Simulation summary

| compound | functional | frequency of the strongest IR mode [cm-1] | IR intensity of the most intense mode [km/mol] | total infrared intensity [km/mol] | maximum polar-mode LO frequency ωLO [cm-1] |
|---|---|---|---|---|---|
| paramelaconite (Cu4O3) | PBEsol+U | 601 | 701 | 1979 | 657 |